Simulation summary

* Si supercell containing 3 additional O (structure 678558): PBEsol energy from the start -0.30 eV